Relaxed structures from a DFT study of SiH2I2 adsorbed on Si-terminated NbSi2(10-12) precovered with 16.3 F per nm²

They can include metastable forms and reference structures, such as a clean host or a free molecule. Learned potentials proposed many of the starting structures, and made any amorphous part.

A slab (F25H2I2Nb27Si61), relaxed in rev-vdW-DF2 with the first 45 atoms held:
117
Lattice="14.3393 0 0 -4.658 10.7008 0 0 0 27.5" pbc="T T F"
Si 10.837 1.617 6
Si 6.56 2.243 6.037
Si -0.275 5.184 6
Si 9.787 5.81 6.037
Si 2.952 8.751 6
Si -1.325 9.377 6.037
Si 13.782 0.504 6.487
Si 2.67 4.071 6.487
Si 5.897 7.638 6.487
Nb 8.364 0.541 6.881
Si 4.105 1.081 6.863
Nb 11.592 4.108 6.881
Si 7.332 4.648 6.863
Nb 0.479 7.674 6.881
Si 10.559 8.215 6.863
Nb 0.284 2.986 7.313
Nb 3.511 6.553 7.313
Nb 6.738 10.12 7.313
Nb 1.702 0.082 7.744
Nb 4.929 3.648 7.744
Nb 8.156 7.215 7.744
Si 9.119 3.031 7.763
Si -1.993 6.598 7.763
Si 1.234 10.165 7.763
Si 12.238 1.901 8.138
Si 1.126 5.468 8.138
Si 4.353 9.035 8.138
Si 6.803 2.023 8.588
Si 2.526 2.649 8.626
Si 10.03 5.59 8.588
Si 5.753 6.216 8.626
Si -1.082 9.157 8.588
Si 8.981 9.783 8.626
Si 9.748 0.911 9.076
Si -1.364 4.478 9.076
Si 1.863 8.045 9.076
Nb 4.331 0.947 9.47
Si 0.071 1.487 9.451
Nb 7.558 4.514 9.47
Si 3.298 5.054 9.451
Nb 10.785 8.081 9.47
Si 6.525 8.621 9.451
Nb 10.589 3.393 9.901
Nb -0.523 6.96 9.901
Nb 2.704 10.526 9.901
Nb 11.982 0.508 10.267
Si 5.113 3.392 10.346
Nb 0.893 4.068 10.341
Si 8.32 6.988 10.347
Nb 4.095 7.609 10.365
Si -2.778 10.569 10.414
Si 11.398 5.879 10.704
Si 8.188 2.309 10.772
Si 0.309 9.441 10.776
Si 1.676 6.502 11.04
Si 12.869 3.11 11.188
Si 5.995 6.011 11.19
Si 9.222 9.61 11.165
Si 4.95 10.169 11.218
Si 2.77 2.397 11.256
Si 8.948 4.932 11.648
Si 5.756 1.333 11.702
Si -2.145 8.467 11.665
Nb 3.591 4.895 11.934
Nb 0.261 1.354 12.046
Nb 6.791 8.514 11.972
Si 10.345 1.82 12.075
Si -0.856 5.518 12.087
Si 2.399 9.266 12.127
Nb 6.688 3.824 12.446
Nb 9.86 7.403 12.394
Nb 3.503 0.231 12.553
Si 12.326 0.043 12.816
Nb 11.134 4.441 12.828
Nb 8.006 0.818 12.947
Nb 0.077 7.925 12.879
Si 1.16 4.497 13.032
Si 2.779 7.144 12.992
Si 12.346 2.229 13.547
F 4.544 3.799 13.613
F 7.763 7.295 13.564
F 0.634 2.995 13.673
F 5.461 8.413 13.73
F 9.813 8.935 14.119
Si -3.969 10.544 14.123
Si 3.962 2.215 14.234
Si 7.11 5.754 14.197
Si 4.602 9.702 14.428
Si -2.898 6.712 14.508
F -2.392 10.113 14.473
Si 8.15 3.217 14.585
F 9.701 3.884 14.564
F -1.4 7.485 14.557
Si 0.37 10.36 14.644
F 6.577 0.278 14.729
Si 1.791 5.915 14.791
F 8.755 1.679 14.896
F 11.983 5.173 14.881
F 5.77 6.206 14.944
F 0.813 8.754 14.861
F 12.541 2.316 15.145
F 2.721 2.729 15.108
F 5.164 2.3 15.316
F 8.222 5.869 15.364
F 3.68 8.822 15.419
F 5.757 10.266 15.396
F 0.188 0.279 15.575
F 3.054 5.44 15.652
F 0.732 6.325 15.917
F 10.864 7.184 15.916
F 7.602 3.463 16.066
F -0.204 10.576 16.121
H 12.563 0.886 17.582
I 0.412 3.281 17.858
I 10.69 3.485 18.12
Si 12.684 2.089 18.442
H 12.764 1.744 19.883

A slab (F25H2I2Nb27Si61), relaxed in rev-vdW-DF2 with the first 45 atoms held:
117
Lattice="14.3393 0 0 -4.658 10.7008 0 0 0 27.5" pbc="T T F"
Si 10.837 1.617 6
Si 6.56 2.243 6.037
Si -0.275 5.184 6
Si 9.787 5.81 6.037
Si 2.952 8.751 6
Si -1.325 9.377 6.037
Si 13.782 0.504 6.487
Si 2.67 4.071 6.487
Si 5.897 7.638 6.487
Nb 8.364 0.541 6.881
Si 4.105 1.081 6.863
Nb 11.592 4.108 6.881
Si 7.332 4.648 6.863
Nb 0.479 7.674 6.881
Si 10.559 8.215 6.863
Nb 0.284 2.986 7.313
Nb 3.511 6.553 7.313
Nb 6.738 10.12 7.313
Nb 1.702 0.082 7.744
Nb 4.929 3.648 7.744
Nb 8.156 7.215 7.744
Si 9.119 3.031 7.763
Si -1.993 6.598 7.763
Si 1.234 10.165 7.763
Si 12.238 1.901 8.138
Si 1.126 5.468 8.138
Si 4.353 9.035 8.138
Si 6.803 2.023 8.588
Si 2.526 2.649 8.626
Si 10.03 5.59 8.588
Si 5.753 6.216 8.626
Si -1.082 9.157 8.588
Si 8.981 9.783 8.626
Si 9.748 0.911 9.076
Si -1.364 4.478 9.076
Si 1.863 8.045 9.076
Nb 4.331 0.947 9.47
Si 0.071 1.487 9.451
Nb 7.558 4.514 9.47
Si 3.298 5.054 9.451
Nb 10.785 8.081 9.47
Si 6.525 8.621 9.451
Nb 10.589 3.393 9.901
Nb -0.523 6.96 9.901
Nb 2.704 10.526 9.901
Nb 11.982 0.508 10.265
Si 5.113 3.393 10.347
Nb 0.893 4.068 10.342
Si 8.32 6.988 10.347
Nb 4.095 7.609 10.365
Si -2.78 10.569 10.413
Si 11.397 5.88 10.706
Si 8.189 2.309 10.772
Si 0.31 9.441 10.774
Si 1.675 6.502 11.038
Si 12.867 3.11 11.189
Si 5.994 6.011 11.19
Si 9.222 9.611 11.166
Si 4.951 10.169 11.217
Si 2.769 2.397 11.254
Si 8.95 4.932 11.649
Si 5.757 1.333 11.702
Si -2.146 8.466 11.664
Nb 3.588 4.896 11.932
Nb 0.259 1.356 12.048
Nb 6.792 8.514 11.972
Si 10.348 1.818 12.073
Si -0.856 5.517 12.089
Si 2.4 9.263 12.125
Nb 6.691 3.824 12.448
Nb 9.859 7.405 12.395
Nb 3.503 0.23 12.549
Si 12.324 0.044 12.813
Nb 11.136 4.439 12.83
Nb 8.006 0.816 12.943
Nb 0.076 7.927 12.876
Si 1.159 4.507 13.047
Si 2.773 7.141 12.992
Si 12.333 2.226 13.565
F 4.542 3.808 13.609
F 7.763 7.296 13.565
F 0.634 2.999 13.675
F 5.457 8.404 13.723
F 9.811 8.942 14.121
Si -3.965 10.549 14.126
Si 3.972 2.215 14.21
Si 7.111 5.755 14.197
Si 4.598 9.694 14.421
Si -2.899 6.719 14.504
F -2.389 10.112 14.474
Si 8.154 3.216 14.59
F 9.709 3.878 14.577
F -1.397 7.484 14.555
Si 0.375 10.366 14.64
F 6.586 0.272 14.726
Si 1.802 5.918 14.809
F 8.757 1.675 14.892
F 11.977 5.18 14.891
F 5.774 6.205 14.949
F 0.809 8.759 14.853
F 2.737 2.72 15.101
F 12.474 2.29 15.168
F 5.188 2.291 15.278
F 8.227 5.865 15.361
F 3.674 8.815 15.411
F 5.753 10.257 15.387
F 0.201 0.291 15.578
F 3.076 5.451 15.653
F 0.759 6.382 15.929
F 10.869 7.196 15.913
F 7.618 3.455 16.076
F -0.192 10.582 16.122
H 2.397 1.015 17.482
I 0.26 3.439 17.728
Si 2.186 2.102 18.469
I 4.232 3.437 18.628
H 1.863 1.571 19.818

A slab (F25H2I2Nb27Si61), relaxed in rev-vdW-DF2 with the first 45 atoms held:
117
Lattice="14.3393 0 0 -4.658 10.7008 0 0 0 27.5" pbc="T T F"
Si 10.837 1.617 6
Si 6.56 2.243 6.037
Si -0.275 5.184 6
Si 9.787 5.81 6.037
Si 2.952 8.751 6
Si -1.325 9.377 6.037
Si 13.782 0.504 6.487
Si 2.67 4.071 6.487
Si 5.897 7.638 6.487
Nb 8.364 0.541 6.881
Si 4.105 1.081 6.863
Nb 11.592 4.108 6.881
Si 7.332 4.648 6.863
Nb 0.479 7.674 6.881
Si 10.559 8.215 6.863
Nb 0.284 2.986 7.313
Nb 3.511 6.553 7.313
Nb 6.738 10.12 7.313
Nb 1.702 0.082 7.744
Nb 4.929 3.648 7.744
Nb 8.156 7.215 7.744
Si 9.119 3.031 7.763
Si -1.993 6.598 7.763
Si 1.234 10.165 7.763
Si 12.238 1.901 8.138
Si 1.126 5.468 8.138
Si 4.353 9.035 8.138
Si 6.803 2.023 8.588
Si 2.526 2.649 8.626
Si 10.03 5.59 8.588
Si 5.753 6.216 8.626
Si -1.082 9.157 8.588
Si 8.981 9.783 8.626
Si 9.748 0.911 9.076
Si -1.364 4.478 9.076
Si 1.863 8.045 9.076
Nb 4.331 0.947 9.47
Si 0.071 1.487 9.451
Nb 7.558 4.514 9.47
Si 3.298 5.054 9.451
Nb 10.785 8.081 9.47
Si 6.525 8.621 9.451
Nb 10.589 3.393 9.901
Nb -0.523 6.96 9.901
Nb 2.704 10.526 9.901
Nb 11.983 0.51 10.268
Si 5.113 3.392 10.346
Nb 0.892 4.067 10.339
Si 8.32 6.988 10.347
Nb 4.095 7.61 10.365
Si -2.778 10.569 10.415
Si 11.397 5.879 10.707
Si 8.19 2.309 10.771
Si 0.308 9.44 10.777
Si 1.676 6.502 11.039
Si 12.865 3.107 11.191
Si 5.996 6.011 11.19
Si 9.221 9.613 11.168
Si 4.951 10.17 11.216
Si 2.77 2.398 11.256
Si 8.949 4.932 11.649
Si 5.754 1.332 11.702
Si -2.145 8.467 11.666
Nb 3.594 4.897 11.937
Nb 0.261 1.354 12.043
Nb 6.795 8.517 11.971
Si 10.349 1.822 12.075
Si -0.857 5.517 12.087
Si 2.4 9.263 12.125
Nb 6.689 3.822 12.446
Nb 9.858 7.406 12.395
Nb 3.501 0.23 12.555
Si 12.314 0.054 12.82
Nb 11.134 4.438 12.832
Nb 8.004 0.818 12.941
Nb 0.081 7.922 12.881
Si 1.162 4.485 13.018
Si 2.776 7.142 12.992
Si 12.345 2.234 13.574
F 4.541 3.795 13.614
F 7.762 7.29 13.565
F 0.636 2.989 13.673
F 5.465 8.413 13.716
F 9.801 8.944 14.124
Si -3.968 10.547 14.123
Si 3.957 2.215 14.245
Si 7.094 5.754 14.192
Si 4.588 9.69 14.414
Si -2.903 6.723 14.504
F -2.393 10.102 14.465
Si 8.152 3.22 14.587
F 9.698 3.899 14.581
F -1.401 7.486 14.556
Si 0.37 10.354 14.646
F 6.575 0.277 14.72
Si 1.772 5.906 14.78
F 8.771 1.683 14.876
F 11.973 5.183 14.884
F 5.731 6.197 14.901
F 0.811 8.748 14.873
F 2.719 2.733 15.122
F 12.548 2.33 15.169
F 5.163 2.3 15.322
F 8.174 5.872 15.387
F 3.645 8.772 15.354
F 5.723 10.244 15.405
F 0.208 0.305 15.572
F 3.042 5.465 15.649
F 0.686 6.241 15.911
F 10.861 7.195 15.912
F 7.616 3.442 16.077
F -0.211 10.574 16.12
H 2.278 7.929 17.735
I 7.798 0.308 18.263
I 5.457 7.649 18.351
Si 3.216 8.588 18.679
H 2.821 8.359 20.092
